elpasolite Rb₂NaYF₆ was studied in r²SCAN, where its mean electron effective mass equals 0.52 electron masses. Within r²SCAN+U, RaPuO₄(OH)·H₂O in P1̄, #2 is found to have a mean Bader charge (Ra) of 1.73 e, a mean Bader charge (Pu) of 2.78 e, a mean Bader charge (O) of -1.06 e and a mean Bader charge (H) of 0.61 e. RbCeNiSe₃ in Cmcm, #63 was studied in r²SCAN+rVV10, where its distance to the next valence band of its spin equals 0.00 eV. Within r²SCAN + SOC, NaTl₂InF₆ in Fm3̄m, #225 is found to have a valence spin splitting of 0.00 meV, a valence spin splitting coefficient α of 0.00 eV Å, a conduction spin splitting of 0.00 meV and a conduction spin splitting coefficient α of 0.00 eV Å. Within r²SCAN, MoNi6Pd in P4/mmm is found to have a shear modulus of 94.7 GPa, a Young's modulus of 249 GPa, a Poisson ratio of 0.31, a density of 9.91 g/cm³, a hydrostatic bulk modulus of 223 GPa and a universal anisotropy index of 0.65. Au5Zn2Al2 in C2/m was studied in r²SCAN, where its wavelength (dip in reflectance) equals 500 nm and its reflectance (dip in reflectance) equals 71 %. Within r²SCAN, Mo₂CoB₂ in Immm, #71 is found to have a volume of 10.1 Å³ per atom. Within r²SCAN+rVV10 shifted to the HSE06 gap, K4TlI5 in I4/m is found to have an onset of direct absorption at 1 per μm of 4.10 eV, a calculated onset above band gap of 0.02 eV, an onset of direct absorption at 10 per μm of 4.10 eV, a direct absorption at 589 nm of 0.00 per μm and an efficiency of an ideal solar cell 0.5 μm thick by direct absorption of 0.0 %. Within r²SCAN, La₁₄YMg in Amm2, #38 is found to have a resistivity times mean free path along worst axis of 40.8 ×10⁻¹⁶ Ω m² and a spin polarisation of current of 3 %. Within r²SCAN, FrPuF6 in R-3 is found to have a net magnetic moment of 0.38 μB per atom. Within r²SCAN+U, BaCoPuO₆ in P3̄1c, #163 is found to have a hole mass (in the ab plane) of 2.7 m_e and a hole mass (along c) of 1.9 m_e. YCrPoO6 in P-31c was studied in r²SCAN, where its energy above hull equals 136 meV/atom, its cohesive energy equals 5.10 eV/atom, its density equals 6.38 g/cm³ and its formation energy with spin-orbit coupling equals -2.038 eV/atom. Within r²SCAN, Rb₄Nb₂Si₈O₂₃ in P1̄, #2 is found to have a formation energy of -2.92 eV per atom. Within r²SCAN, Zr2Zn3In3 in Pmmm is found to have a nearest neighbours (Zn–In) of 2.89 Å and a nearest neighbours (Zr–Zn) of 2.96 Å. Na3BiCl6 in R-3 was studied in r²SCAN+rVV10, where its distance to the next valence band equals 0.60 eV. FrFe2F6 in I41/amd was studied in r²SCAN+U, where its calculated band gap with spin-orbit coupling equals 0.00 eV. Within r²SCAN+rVV10, C10H7ClN2 in P21/c is found to have a field gradient Vzz (Cl) of 34.0 ×10²¹ V/m², a field gradient's asymmetry (Cl) of 0.11, a quadrupole coupling size (Cl) of 67.2 MHz and a highest NQR line (Cl) of 33.7 MHz. K2Ni(NO3)4 in Cc was studied in r²SCAN+U, where its mean Bader basin volume (K) equals 20.2 Å³, its mean Bader basin volume (Ni) equals 9.2 Å³, its mean Bader basin volume (N) equals 5.6 Å³ and its mean Bader basin volume (O) equals 15.1 Å³. Within r²SCAN, BiSc₃S₆ in P2₁/m, #11 is found to have an electrons per atom (filled shells, Bi 6s) of 2.0, a band centre from the valence band top (filled shells, Bi 6s) of -10.02 eV, an electrons per atom (filled shells, Bi 6p) of 2.1, an electrons per atom (filled shells, Sc 3d) of 1.6, an electrons per atom (filled shells, S 3p) of 4.8 and a band centre from the valence band top (filled shells, S 3p) of -2.27 eV. Pd2PtAu in R-3m was studied in r²SCAN, where its field gradient Vzz (Pd) equals -2.03 ×10²¹ V/m², its field gradient's asymmetry (Pd) equals 0.00, its quadrupole coupling size (Pd) equals 32.5 MHz and its highest NQR line (Pd) equals 9.74 MHz. KLiPu₂S₄ in Cmcm, #63 was studied in r²SCAN, where its electron density of states mass equals 1.6 m_e, its effective density of conduction states at 300 K equals 5.2e+19 per cm³, its distance to the next conduction band of its spin equals 0.00 eV, its distance to the conduction bottom of the other spin equals 0.92 eV, its hole mass equals 0.82 m_e and its hole density of states mass equals 0.48 m_e. Fr₂Hg₃Te₂ in C2/m, #12 was studied in r²SCAN+rVV10, where its calculated band gap equals 0.37 eV. La₂ZrTiIr₂ in Ibam, #72 was studied in r²SCAN, where its interband ε2 (0.5 eV) equals 74, its interband ε2 (0.75 eV) equals 31, its interband ε2 (1 eV) equals 21, its interband ε2 (1.25 eV) equals 23, its interband ε2 (1.5 eV) equals 23 and its interband ε2 (2 eV) equals 15. SrLaAgTeS2 in Cmcm was studied in r²SCAN+rVV10, where its energy above hull equals 128 meV/atom, its cohesive energy equals 4.72 eV/atom, its density equals 5.07 g/cm³ and its formation energy with spin-orbit coupling equals -1.714 eV/atom. CaAu₃Zn₂ in Cmcm, #63 was studied in r²SCAN, where its calculated band gap with spin-orbit coupling equals 0.00 eV. Within r²SCAN, Co₃Al₄ in R3̄m, #166 is found to have a reflectance (450 nm) of 46 %, a reflectance (550 nm) of 49 %, a reflectance (633 nm) of 45 % and a reflectance (650 nm) of 45 %. Within r²SCAN, K₂EuNb₆F₁₈ in R3̄, #148 is found to have a volume of 15.0 Å³ per atom. RuBe₂ in P6₃/mmc, #194 was studied in r²SCAN, where its magnetisation equals 0.13 T and its spin polarisation at Fermi level equals 18 %. Ba2CrTaS6 in Fm-3m was studied in r²SCAN, where its mean electron effective mass equals 0.60 electron masses. Mo₄Fe₂C in Fd3̄m, #227 was studied in r²SCAN, where its mean Bader basin volume (Mo) equals 14.5 Å³, its mean Bader basin volume (Fe) equals 11.8 Å³ and its mean Bader basin volume (C) equals 9.7 Å³. Sc3Zr3MnSb2 in P-62m was studied in r²SCAN, where its site moments (Sc) equals -0.23 μB, its site moments (Zr) equals -0.17 μB and its site moments (Mn) equals 3.27 μB. AgNiF₄ in Cmmm, #65 was studied in r²SCAN+U, where its plasma frequency equals 1.21 eV, its rms Fermi velocity equals 2.06 ×10⁵ m/s, its resistivity times mean free path equals 71.4 ×10⁻¹⁶ Ω m², its lowest plasma frequency equals 1.05 eV, its highest plasma frequency equals 1.47 eV and its resistivity times mean free path along best axis equals 49.5 ×10⁻¹⁶ Ω m².